Crystal; Space group; Case; Method; Remark; Result
interstitial In near the a-Al2O3/a-InGaZn4O7 interface; -; 4.6 Å into the amorphous Al2O3 from interface 1, bonded to 5 O at charge +3, bonded to 1 Al + 3 O at charge +1; HISS; "one site in one model; a metastable level in HSE06; not converged with the cell's size; the same calculation in HSE06 missed its lab check"; ε(+2/+1) − E_VBM, a-InGaZn4O7 2.72 eV
m-phase Hf0.5Zr0.5O2 (P21/c) with a tin content of 6.25% of all cations; -; -2% biaxial strain relative to the polar phase's (111) plane, lowest-energy orientation for this phase, one Hf15Zr15Sn2O64 SQS cell; r2SCAN+rVV10; the monoclinic phase is strongly distorted; "crystal volume per cation-sublattice site 34.48 Å3; mean biaxial stress (tension positive) -3.6 GPa"
Rh; #225; solute Mn on the (111) surface, Mn_ad bound to the close-packed B-step with a triangular microfacet, one adatom per 8.0 Å step length, non-reconstructed (332) vicinal slab, 12.3 Å terraces; RPBE on rescaled PBEsol geometries; -; local magnetic moment on Mn 4.0 μB
RuTi; #221; vacancy-mediated Sn diffusion, substitutional on the Ti site, paired with a Ti vacancy, chemical potentials limited by the elemental phases or spontaneous vacancy formation, competing compounds neglected; optB86b-vdW on r2SCAN geometries; "the same calculation in r2SCAN missed its lab check; an upper bound; diffusion in real samples may be far faster"; "E_a for diffusion, equilibrium c_v, Ru-rich 4.46 eV; E_a for diffusion, equilibrium c_v, Ti-rich 5.99 eV"
the gas-phase ion-pair formation e⁻ + Ti(NMe2)3(OSiH3) → Ti(NMe2)2(OSiH3)⁻ + NMe2⁺ (rearranged) + e⁻; -; -; PBE0-D3(BJ)//ωB97X-D3(BJ); "not checked against measurements; a ground state's spin is unsure"; thermodynamic energy threshold E_thr at 0 K 8.84 eV
cubic BAs; F-43m; Si on B's site next to Si on B's site, in its lowest form at each charge; DD-r2SCAN; "the pair may not be bound; not checked against measurements"; "min eig(P_ij), elastic dipole tensor, q = +1, E_F − E_VBM = 0 (positive for expansion) 19.8 eV; intermediate principal component of the defect elastic dipole in charge state +1, Fermi energy at the valence-band maximum, positive for a defect that expands the host 26.4 eV; highest principal component of the elastic dipole tensor, P_max (charge state +1, Fermi level at the valence band maximum, positive for expansion of the host) 26.8 eV"
isolated Al adatom at a close-packed step edge of Pt(100); -; -; transition-state theory on PBEsol with r2SCAN+rVV10's prefactor; the same calculation in r2SCAN+rVV10 missed its lab check on barriers; "step-edge diffusion hop rate per path along the lower side of the step at 25 °C 0.41 s⁻¹; step-edge diffusion hop rate per path along the lower side of the step at 100 °C 190 s⁻¹; step-edge diffusion hop rate per path along the lower side of the step at 250 °C 200000 s⁻¹; step-edge diffusion hop rate per path along the lower side of the step at 400 °C 9.7e+06 s⁻¹"
a-InGaZnO4 obtained at a quenching rate of 3 K ps⁻¹; -; "O atom (bonded to 2 In and 2 Zn; 3.35 Å from the defect) at interstitial H (charge +1; as a hydroxyl; nearest metals Ga at 2.5 Å, In at 2.7 Å, Ga at 2.9 Å, In at 3.1 Å and Zn at 3.1 Å)"; DFT (r2SCAN); "such values missed their lab check; a learned potential made the glass"; "¹⁷O NMR quadrupolar coupling parameter C_Q -1.65 MHz; EFG tensor asymmetry 0.87"
reaction Ir(MeCp)(cod)* → Ir(cyclo[C(CH2)CHCHCHCH])(cod)* + H* on Ir(111) precovered with 5.6 CO per nm²; -; 1.61 nm² cell, cod: 1,5-cyclooctadiene; harmonic transition-state theory on rev-vdW-DF2; "this method missed its lab check on clean surfaces' barriers; may be too fast, as any rise to the separated fragments isn't counted"; "log10 of the forward rate coefficient in s⁻¹ at 200 °C 6.6; log10 of the forward rate coefficient in s⁻¹ at 300 °C 7.7; log10 of the forward rate coefficient in s⁻¹ at 400 °C 8.5"
amorphous 1:4:1 indium-gallium-zinc oxide; -; In atom (bonded to 6 O at 2.12 to 2.34 Å), melt-quench model no. 6, without defects; LAK on r2SCAN geometries; "such values missed their lab check, which had only other elements; a learned potential made the glass; the sign means little, as η is near 1"; quadrupole coupling constant C_Q of ¹¹⁵In -107 MHz
gas-phase dissociative electron attachment e⁻ + Ti(OMe)3(OSiMe3) → Ti(OMe)2(OSiMe3)⁻ + OCH3; -; -; B2GP-PLYP-D3(BJ)//ωB97X-D3(BJ); not checked against measurements; thermodynamic energy threshold E_thr at 0 K 4.03 eV
amorphous In-Zn oxide (In:Zn = 1:5); -; O atom (neighbours Zn at 1.88 Å (which has 4 O), Zn at 1.94 Å (4 O), Zn at 2.02 Å (4 O), In at 2.15 Å (6 O)), defect-free, quenched sample 4, 1 eV broadening, energy scale calibrated to ZnO's measured peak; LAK with a full core hole on r2SCAN geometries; "not checked against measurements; a learned potential made the glass"; "O K-edge XAS peak cross-section (1st of 2 peaks) 0.87 Mb; σ_peak (O K-edge, 2nd of 2 peaks) 1.15 Mb"
AlSe monolayer with the GaSe structure on polar monolayer Ga2Se3 with the α-In2Se3 structure; -; (1×1)/(1×1) cell, polar layer strained to fit, dipole directed at the GaSe-type AlSe on the fourfold-metal side; r2SCAN+rVV10; not checked against measurements; "interlayer adhesion energy 14.96 meV Å⁻²; vertical distance between the nearest atomic planes of adjacent layers 3.350 Å; electrostatic potential difference (top vacuum minus bottom vacuum) 1.327 V; electron transfer from the polar layer to GaSe-type AlSe -0.67 ×10¹² cm⁻²"
1T-SnS2-monolayer-supported Au4 cluster; -; lowest-energy structure found, unreacted with the surface; HSE06+D3(BJ)//r2SCAN+rVV10; the same calculation in r2SCAN+rVV10 missed its lab check; "mean adsorption energy per atom relative to free atoms (positive = exothermic) 2.13 eV; reaction energy for dissociation into adsorbed fragments of 2 and 2 atoms 1.27 eV"
Ru(Me-amd)2(CO)2 adsorbed on Al-terminated RuAl(100) precovered with 1.9 Me-amd per nm²; -; 1.61 nm² cell, Me-amd: N,N'-dimethylacetamidinate; optB88-vdW//rev-vdW-DF2; the same calculation in rev-vdW-DF2 missed its lab check on clean surfaces; "adsorption energy (negative values indicate binding) -2.37 eV; change in adsorbate binding energy from the clean surface (positive = weakened, negative = strengthened) 0.06 eV"
ordered Hf0.5Zr0.5O2; #7; defect pair of a substitutional Ta impurity at the Hf site and a substitutional Ga impurity at the Hf site, polar orthorhombic phase, Hf and Zr in alternate (001) planes, charge -1, spin 1/2, about C1 symmetry, nucleus: Zr with 7 O at 2.08 to 2.29 Å, 3.39 Å from the atom with the most spin; hybrid DFT (HSE06); not checked against measurements; "e²qQ/h (⁹¹Zr) 28.2 MHz; asymmetry parameter of the electric-field-gradient (EFG) tensor 0.48"
Be+Zr co-substituted rocksalt AlN (cation-site fractions: 16.7% Be, 16.7% Zr); -; relaxed lattice parameters and positions (zero stress), one Al32Be8Zr8N48 SQS, no configurational averaging; r2SCAN+rVV10; this method missed its lab check; energy relative to the wurtzite phase 241.6 meV per formula unit
GeTe; #160; polar rhombohedral structure, in compression along [10-10], other stresses relaxed; DFT (r2SCAN); -; "smallest eigenvalue ρv² of the acoustic tensor under 6% compressive strain 5.4 GPa; smallest eigenvalue ρv² of the acoustic tensor under 8% compressive strain 2.1 GPa"
m-HfO2; -; defect pair of a substitutional Sc impurity at the Hf site and a substitutional In impurity at the Hf site, charge -1, spin 1/2, about C1 symmetry, nucleus: Sc with 7 O at 2.09 to 2.26 Å, part of the defect, 2.1 Å from the atom with the most spin; DD-PBE0 on HSE06 geometries; "transition-metal guests' couplings missed their lab check; a lower, rearranged state exists"; "a_iso(⁴⁵Sc) -15.4 MHz; axial anisotropic part b of the scandium-45 hyperfine tensor (A∥ = a + 2b) -0.64 MHz"
OH adsorbed on Mo(321) already carrying 3.6 N(CH3)2 adsorbates per square nanometre; -; simulation cell of 1.11 nm² in the surface plane; rev-vdW-DF2; -; "nearest surface Mo distance from adsorbate O 2.10 Å; O-H bond length of the adsorbed species 0.98 Å"
rutile (TiO2); -; substitutional Au impurity at the Ti site, spin magnetic moments of 0 and 1 μB in charge states -1 and -2, respectively; HISS; "depends on the cell's size; the host also self-traps holes; a lower state was found; such values missed their lab check"; "vertical optical emission energy, defect to valence band, charge -2 before capture 1.54 eV; vertical absorption energy for exciting a valence band electron to the defect at charge -1 4.02 eV"
gaseous ZrI; -; name: zirconium monoiodide; binary-encounter-Bethe (BEB) theory on G0W0 levels//ωB97X-D3(BJ); "not checked against measurements; a ground state's spin is unsure"; "σ_ion (total, electron impact, 8 eV) 0.621 Å²; σ_ion (total, electron impact, 10 eV) 1.94 Å²; σ_ion (total, electron impact, 12 eV) 4.08 Å²; σ_ion (total, electron impact, 15 eV) 6.74 Å²; σ_ion (total, electron impact, 20 eV) 9.61 Å²; σ_ion (total, electron impact, 30 eV) 12.4 Å²"
alpha-quartz SiO2; #154; defect pair of a H interstitial defect and a substitutional Zr impurity at the Si site, total magnetization (μB): 1 for q = 0, 0 for q = -1, metastable minimum for q = 0; HISS; "one charge is never the lowest (negative U); the carrier moves to other atoms on the way, and a lower barrier may exist; one vibration describes it poorly; such barriers missed their lab check, and real ones can be far lower"; "height of the crossing point above the initial-state minimum in the configuration coordinate diagram, hole capture at q = -1 2.06 eV; non-radiative hole-capture barrier by Marcus theory, starting from charge state -1 0.32 eV"
Pd substituting for one Si atom at a depth of 0.4 Å in Sc-terminated ScSi(010); -; c < a < b setting; RPBE on rescaled rev-vdW-DF2 geometries; the same calculation in rev-vdW-DF2 missed its lab check on pure metals; Pd_Si defect formation energy with chemical potentials from solid Pd and solid Si 0.18 eV
ZB Al0.75Sc0.25N containing 4.17% calcium and 4.17% hafnium (cation basis); -; relaxed lattice parameters and positions (zero stress), one Al32Sc12Hf2Ca2N48 SQS, no configurational averaging; DFT (LDA); not checked against measurements; lattice constant a 4.513 Å
IrSi; Pnma; Re on Si's site, rich limits set by the pure elements or spontaneous vacancies, ignoring other compounds; optB86b-vdW on r2SCAN geometries; not checked against measurements; "solution energy of Re under Ir-rich conditions, relative to bulk Re 1.67 eV; solution energy of Re under Si-rich conditions, relative to bulk Re 2.96 eV"
zinc on the aluminum site near the interface of a-Al2O3 on a-InGa3Zn2O8; -; within a-Al2O3, 1.3 Å beyond interface 2, first shell of 4 O; DFT (r2SCAN); "one site in one model; shallow levels aren't counted; a charge may be bound only by the small cell"; "q(E_F = E_VBM), a-InGa3Zn2O8 0.00 e; stable charge state at the CBM of amorphous InGa3Zn2O8 -1 e"
Ge(100)-(2×1), with one H on each dimer atom, after replacing 6.3 H per nm² by Br; -; 1.28 nm² cell; r2SCAN+rVV10; from a provisional projection; "mean Br-Ge ICOHP for added Br bonded to 1 Ge -6.00 eV; mean Br-Ge bond order (ICOBI) for added Br bonded to 1 Ge 0.95"
a single H adatom on W(211); -; -; transition-state theory on PBEsol; the same calculation in r2SCAN+rVV10 missed its lab check on barriers; "adatom hop rate per path along the easy diffusion direction at 25 °C 5900 s⁻¹; adatom hop rate per path along the easy diffusion direction at 100 °C 450000 s⁻¹; adatom hop rate per path along the easy diffusion direction at 250 °C 6.7e+07 s⁻¹; adatom hop rate per path along the easy diffusion direction at 400 °C 1.1e+09 s⁻¹"
Si(100)-(2×1), with one NH2 and one H on each dimer, and every NH2 on the same side of the row; -; band of the antisymmetric C-H stretch of CH3 bonded to C (6 modes per cell) at the reacting site after the step N-H* + Hf(NEtMe)4 → N-Hf(NEtMe)3* + HNEtMe, 1.2 nm² cell; r2SCAN+rVV10; the product may have lower forms; "mean bond distance of the stretching bonds 1.094 Å; Cartesian harmonic force constant k coupling the two atoms along their bond 29.6 eV/Å²"
non-crystalline In-Ga oxide of metal composition In:Ga = 2:1; -; O atom (bonded to 4 In at 2.14 to 2.25 Å), melt-quench model no. 6, without defects; r2SCAN with semicore states; "such values missed their lab check; a learned potential made the glass; the sign means little, as η is near 1"; ¹⁷O NMR quadrupolar coupling parameter C_Q 1.87 MHz
reaction of H3O⁺(aq) with the InN model cluster In(OH)F(H2O)-NHIn(OH)2(H2O) that hydrolyzes the In–N bond; -; 3 additional explicit water molecules, 1 M etchant, hydrolysis; ωB97M-V/SMD//B3LYP-D4; "this method missed its lab check; the metal has fewer neighbors than in many solids, so may react far more easily than its film; the metal may hold too few waters; ωB97M-V's barriers on metals are below measured ones; forms with a further bridge, which can be much lower, were left out"; log10(k_Eyring/s⁻¹) per bond at 25 °C with 1 mol/L etchant -1.2